[r2SCAN] AgCaPO₄ (#63): net magnetic moment = 0.0 μB per atom
[r2SCAN] IrSrAs₂ (#63): bulk modulus = 91 GPa
[r2SCANh] Bi6MoO12 (R-3): net magnetic moment = 0.0 μB per atom
[an index that was given by hand] SrCo2B2 (I4/mmm), gap: HSE06 (remark: with an index that was given by hand): mask's difference in best focus between two pitches = 13.8 nm, thickness for an optical density of 3 at 193 nm = 76 nm, contrast of the mask's dense lines = 99.6 %, film's refractive index n at 193 nm = 2.90, film's extinction coefficient k at 193 nm = 1.33
[Boltzmann equation in r2SCAN] AlDyO₃ (#62): share of the lattice thermal conductivity that is tunnelling between modes at 300 K by the Boltzmann equation in r2SCAN = 5.02 %, ratio of the best direction's lattice thermal conductivity to the worst's at 300 K by the Boltzmann equation in r2SCAN = 1.28, lattice thermal conductivity in its worst direction at 300 K by the Boltzmann equation in r2SCAN = 9.68 W/(m K), mean width of the phonons, as a share of their frequency, in r2SCAN at 300 K = 1.5 %, mean lattice thermal conductivity in r2SCAN at 300 K = 11.29 W/(m K)
[r2SCAN] BaNiO3 (P63cm): formation energy = -2.0 eV per atom
[r2SCAN+rVV10] Sr2Pd3Bi5 (Cmc21), (131) surface: surface energy = 0.7 J/m²
[r2SCAN+rVV10] Hf3AlN (Cmcm): width of the hyperbolic range of photon energy = 0.00 eV, chroma C* = 3, lightness L* = 75, redness a* = 0.00, yellowness b* = 3, least plasma energy over polarisations = 1.88 eV
[Boltzmann equation in r2SCAN] arsenopyrite-type RuSbTe: share of the lattice thermal conductivity that is tunnelling between modes at 300 K by the Boltzmann equation in r2SCAN = 0.60 %, ratio of the best direction's lattice thermal conductivity to the worst's at 300 K by the Boltzmann equation in r2SCAN = 1.15, lattice thermal conductivity in its worst direction at 300 K by the Boltzmann equation in r2SCAN = 16.41 W/(m K), mean width of the phonons, as a share of their frequency, at 300 K by the Boltzmann equation in r2SCAN = 0.24 %, mean lattice thermal conductivity in r2SCAN at 300 K = 17.83 W/(m K)
[r2SCAN+U] MnAs₂O₆ (#162): computed least direct gap = 2.77 eV
[r2SCAN] Rh2O3 (Pbcn), (211) surface: surface energy = 2.0 J/m²
[r2SCAN] AlNdBaO₄ (#107), (110)-oriented surface: surface energy = 1.1 J/m²
[Boltzmann equation in r2SCAN, with Ca's mass set to 87.6] tetragonal WCaO₄, temperature: 300, mass of: Ca, mass: 87.6: share of the lattice thermal conductivity that is tunnelling between modes at 300 K by the Boltzmann equation in r2SCAN, with one element's mass changed = 11.44 %, share of the heat-carrying phonons' scattering that is by four-phonon collisions at 300 K by the Boltzmann equation in r2SCAN, with one element's mass changed = 4.8 %, free path beyond which half of the heat is carried at 300 K by the Boltzmann equation in r2SCAN, with one element's mass changed = 8.5 nm, lattice thermal conductivity along a at 300 K by the Boltzmann equation in r2SCAN, with one element's mass changed = 2.85 W/(m K), lattice thermal conductivity along b at 300 K by the Boltzmann equation in r2SCAN, with one element's mass changed = 2.85 W/(m K), lattice thermal conductivity along c at 300 K by the Boltzmann equation in r2SCAN, with one element's mass changed = 2.72 W/(m K)
[r2SCAN] ZnCdMg₁₄O₁₆ (#123): lattice thermal conductivity in its best direction at 300 K by the Boltzmann equation in r2SCAN = 16.05 W/(m K), rise in the lattice thermal conductivity in r2SCAN at 300 K with one isotope of each element = 3.11 %
[Boltzmann equation in r2SCAN] ZnTeO₄ (#60): share of the lattice thermal conductivity that is tunnelling between modes at 300 K by the Boltzmann equation in r2SCAN = 8.30 %, ratio of the best direction's lattice thermal conductivity to the worst's at 300 K by the Boltzmann equation in r2SCAN = 1.55, lattice thermal conductivity in r2SCAN at 300 K in the worst direction = 3.31 W/(m K), mean width of the phonons, as a share of their frequency, at 300 K by the Boltzmann equation in r2SCAN = 2.44 %, mean lattice thermal conductivity at 300 K by the Boltzmann equation in r2SCAN = 4.22 W/(m K)
[r2SCAN] Ag5Al3 (Amm2): width of the hyperbolic range of photon energy = 0.00 eV, chroma C* = 5, lightness L* = 83, redness a* = -3, yellowness b* = -4, least plasma energy over polarisations = 6.88 eV
[r2SCAN] Zn₃Ni₂₀B₆ (#225): shear modulus = 91 GPa, Young's modulus = 241 GPa
[PBEsol, for the best-conducting or the mean polarisation] A15 V₃Ge, wavelength: 633, thickness: 10 (remark: above a zero of ε1 at 0.74 eV that is too damped to count): energy of the lowest plasmon for the best-conducting or the mean polarisation = 19.88 eV
[r2SCAN] YZr4N6 (C2/m): net magnetic moment = 0.0 μB per atom
[perturbation theory (r2SCAN)] ZnMg₂As₂ (#156): electronic permittivity, as AMSET was given it = 10.8
[HSE06] ZrBa₆O₈ (#225): computed least direct gap = 4.00 eV, computed band gap with spin-orbit coupling = 3.92 eV
[Boltzmann equation in r2SCAN+rVV10] LaCuTeS (P21/c): share of the lattice thermal conductivity that is tunnelling between modes in r2SCAN with dispersion forces at 300 K = 6.78 %, ratio of the best direction's lattice thermal conductivity to the worst's at 300 K by the Boltzmann equation in r2SCAN = 1.59, lattice thermal conductivity in its worst direction at 300 K by the Boltzmann equation in r2SCAN = 1.63 W/(m K), mean width of the phonons, as a share of their frequency, in r2SCAN with dispersion forces at 300 K = 2.0 %, mean lattice thermal conductivity at 300 K by the Boltzmann equation in r2SCAN = 2.04 W/(m K)
[r2SCAN+rVV10] InBiSe₃ (#160): density = 6.85 g/cm³, energy above competing phases = 4 meV/atom, cohesive energy = 3.21 eV/atom
[r2SCAN] ZrVO4 (I41/a): largest atomic moment = 0.74 μB, magnetisation = 0.18 T, lead of parallel spins over the best other order = 2 meV per magnetic atom
[r2SCAN+rVV10] Hg2Sn2Sb3As (C2): net magnetic moment = 0.0 μB per atom
[r2SCAN] Al₅GaFe₆ (#65): density = 5.84 g/cm³, energy above competing phases = -4 meV/atom, cohesive energy = 4.30 eV/atom, states at Fermi level = 0.22 per eV per atom
[Boltzmann equation in the hybrid HSE06] Mg₂Si (#225): share of the lattice thermal conductivity that is tunnelling between modes at 300 K by the Boltzmann equation in HSE06 = 1.22 %, ratio of the best direction's lattice thermal conductivity to the worst's at 300 K by the Boltzmann equation in HSE06 = 1.00, lattice thermal conductivity in its worst direction at 300 K by the Boltzmann equation in HSE06 = 11.63 W/(m K), mean width of the phonons, as a share of their frequency, at 300 K by the Boltzmann equation in HSE06 = 1.54 %, mean lattice thermal conductivity at 300 K by the Boltzmann equation in HSE06 = 11.63 W/(m K), mean lattice thermal conductivity in HSE06 at 300 K in grains of 20 nm = 5.09 W/(m K) [measured: thermal conductivity 7.78 W/(m K) (300 K)]
[r2SCAN] BaSb₂O₇B₂ (#63): density = 4.09 g/cm³, energy above competing phases = 44 meV/atom, cohesive energy = 5.52 eV/atom
[r2SCAN+U] VNiO₃ (#2): computed least direct gap = 1.20 eV
[r2SCAN+rVV10] KNaPtTe2 (Cmc21): shear modulus = 14 GPa, Young's modulus = 35 GPa
[r2SCAN+rVV10] LiLaC₂O₆ (#15): largest acousto-optic figure of merit for longitudinal sound = 1.66 10⁻¹⁵ s³/kg, largest Brillouin figure n⁷p²/ρv = 94.2 10⁻⁹ m² s/kg, change of the mean refractive index with pressure = 3.04 10⁻³ per GPa, largest stress-optic coefficient = 8.60 per TPa
[optB86b-vdW] Sr2Al (C2/m): volume = 41 Å³ per atom